Simulation summary

According to r2SCAN+rVV10, monoclinic At4 Ca1 Yb1 [P2/m] has a Bader partial charge averaged over Ca sites of 1.48 e, a Bader partial charge averaged over Yb sites of 1.43 e and a Bader partial charge averaged over At sites of -0.73 e.
At the r2SCAN+U+rVV10 level, triclinic Ag1 Ba1 Cl6 Cu2 [P-1] shows a Bader partial charge averaged over Ag sites of 0.75 e, a Bader partial charge averaged over Ba sites of 1.63 e, a Bader partial charge averaged over Cu sites of 0.73 e and a Bader partial charge averaged over Cl sites of -0.64 e.
At the r2SCAN+rVV10 level, C8H8Cl2N4Zn [Ccce] shows a Bader partial charge averaged over Zn sites of 1.27 e, a Bader partial charge averaged over C sites of 0.56 e, a Bader partial charge averaged over N sites of -1.32 e, a Bader partial charge averaged over H sites of 0.13 e and a Bader partial charge averaged over Cl sites of -0.74 e.
According to r2SCAN, monoclinic Ca1 Ge1 P2 [C2/c] has a Bader partial charge averaged over Ca sites of 1.48 e, a Bader partial charge averaged over Ge sites of 0.72 e and a Bader partial charge averaged over P sites of -1.10 e.
According to r2SCAN+rVV10, monoclinic K2 Sr1 Te4 Th1 [P2/m] has a Bader partial charge averaged over K sites of 0.80 e, a Bader partial charge averaged over Sr sites of 1.47 e, a Bader partial charge averaged over Th sites of 2.09 e and a Bader partial charge averaged over Te sites of -1.29 e.
According to r2SCAN+U, Tl2PbCu(NO2)6 [Fmmm] has a Bader partial charge averaged over Tl sites of 0.91 e, a Bader partial charge averaged over Pb sites of 1.45 e, a Bader partial charge averaged over Cu sites of 1.07 e, a Bader partial charge averaged over N sites of 0.48 e and a Bader partial charge averaged over O sites of -0.60 e.
According to r2SCAN+rVV10, triclinic ZnC8O4F4·4H2O [P-1] has a Bader partial charge averaged over Zn sites of 1.44 e, a Bader partial charge averaged over H sites of 0.63 e, a Bader partial charge averaged over C sites of 0.77 e, a Bader partial charge averaged over O sites of -1.25 e and a Bader partial charge averaged over F sites of -0.68 e.
At the r2SCAN+rVV10 level, La4Bi3Sb [P2/c] shows a Bader partial charge averaged over La sites of 1.57 e, a Bader partial charge averaged over Bi sites of -1.55 e and a Bader partial charge averaged over Sb sites of -1.63 e.
At the r2SCAN level, hexagonal Mo15 S19 [P6_3/m] shows a Bader partial charge averaged over Mo sites of 1.03 e and a Bader partial charge averaged over S sites of -0.81 e.
According to r2SCAN, monoclinic In21 Pd10 Sm4 [C2/m] has a Bader partial charge averaged over Sm sites of 1.46 e, a Bader partial charge averaged over Pd sites of -0.95 e and a Bader partial charge averaged over In sites of 0.17 e.
At the r2SCAN level, trigonal F6 Na1 Tl1 Zr1 [P-31c] shows a Bader partial charge averaged over Na sites of 0.91 e, a Bader partial charge averaged over Tl sites of 0.93 e, a Bader partial charge averaged over Zr sites of 2.86 e and a Bader partial charge averaged over F sites of -0.78 e.
According to r2SCAN+rVV10, monoclinic C8H4Cu3N7 [C2/c] has a Bader partial charge averaged over Cu sites of 0.73 e, a Bader partial charge averaged over C sites of 0.43 e, a Bader partial charge averaged over N sites of -0.87 e and a Bader partial charge averaged over H sites of 0.11 e.
At the r2SCAN level, monoclinic P3 Sc2 Ti1 [C2/m] shows a Bader partial charge averaged over Sc sites of 1.67 e, a Bader partial charge averaged over Ti sites of 1.61 e and a Bader partial charge averaged over P sites of -1.65 e.
According to r2SCAN+U, monoclinic F24 Fe2 Mn1 Pb8 [P2_1/c] has a Bader partial charge averaged over Pb sites of 1.63 e, a Bader partial charge averaged over Mn sites of 1.68 e, a Bader partial charge averaged over Fe sites of 2.13 e and a Bader partial charge averaged over F sites of -0.79 e.
According to r2SCAN, orthorhombic Ba1 O6 Ta2 [Pmma] has a Bader partial charge averaged over Ba sites of 1.69 e, a Bader partial charge averaged over Ta sites of 3.05 e and a Bader partial charge averaged over O sites of -1.30 e.
According to r2SCAN, Zr3ZnN [Cmcm] has a Bader partial charge averaged over Zr sites of 1.22 e, a Bader partial charge averaged over Zn sites of -1.66 e and a Bader partial charge averaged over N sites of -1.99 e.
At the r2SCAN+U+rVV10 level, tetragonal Cl1 Cs1 I2 Mn1 [P4/mmm] shows a Bader partial charge averaged over Cs sites of 0.83 e, a Bader partial charge averaged over Mn sites of 1.33 e, a Bader partial charge averaged over I sites of -0.69 e and a Bader partial charge averaged over Cl sites of -0.78 e.
At the r2SCAN level, Au2ZnIn [Pmmn] shows a Bader partial charge averaged over Au sites of -0.65 e, a Bader partial charge averaged over Zn sites of 0.53 e and a Bader partial charge averaged over In sites of 0.77 e.
According to r2SCAN, Ag3Au4Zn2 [C2/m] has a Bader partial charge averaged over Ag sites of 0.11 e, a Bader partial charge averaged over Au sites of -0.38 e and a Bader partial charge averaged over Zn sites of 0.59 e.
At the r2SCAN level, Ba2MnPt4Ga3 [P-4m2] shows a Bader partial charge averaged over Ba sites of 1.30 e, a Bader partial charge averaged over Mn sites of 0.80 e, a Bader partial charge averaged over Pt sites of -1.19 e and a Bader partial charge averaged over Ga sites of 0.46 e.
According to r2SCAN, tetragonal Au1 Nb1 Pd1 [I4mm] has a Bader partial charge averaged over Nb sites of 1.05 e, a Bader partial charge averaged over Pd sites of -0.50 e and a Bader partial charge averaged over Au sites of -0.56 e.
According to r2SCAN, tetragonal Ge3 La2 Pt4 Ta1 [P-4m2] has a Bader partial charge averaged over La sites of 1.62 e, a Bader partial charge averaged over Ta sites of 1.30 e, a Bader partial charge averaged over Pt sites of -1.27 e and a Bader partial charge averaged over Ge sites of 0.19 e.
At the r2SCAN level, orthorhombic Ba3 Pd2 Sn2 [Pbcm] shows a Bader partial charge averaged over Ba sites of 1.16 e, a Bader partial charge averaged over Pd sites of -0.90 e and a Bader partial charge averaged over Sn sites of -0.84 e.
According to r2SCAN+rVV10, triclinic As2 Cs4 Mn1 S8 [P-1] has a Bader partial charge averaged over Cs sites of 0.82 e, a Bader partial charge averaged over Mn sites of 1.29 e, a Bader partial charge averaged over As sites of 1.20 e and a Bader partial charge averaged over S sites of -0.87 e.